Simulation summary

compound & symmetry & system & theory & result \\
\hline
BaH$_{2}$O$_{7}$Cl$_{2}$ & C2/c, #15 & $\mathrm{Te_{Cl}}$, 1-in-4 replacement & AM05 & M$_{tot}$ per cell 1 μB; highest spin moment of any atom 0.180 μB \\
Ru$_{3}$Rh$_{4}$Co$_{7}$ & P3m1, #156 & - & PBEsol & C$_{13}$ 160.0 GPa; C$_{33}$ 465.1 GPa; C$_{44}$ 107.0 GPa; highest spin moment of any atom 1.749 μB; ν$_{H}$ 0.288 \\
(110) NiFe surface & I4$_{1}$/amd, #141 & d$_{slab}$ = 9.9 Å & PBEsol & E$_{vac}$ − E$_{F}$ 4.27 eV \\
Hf$_{4}$Fe & - & film with its surfaces parallel to the (100) planes, ~12 Å thick, outermost Hf replaced by Zr & HSE06 & E$_{vac}$ − E$_{F}$ 3.55 eV \\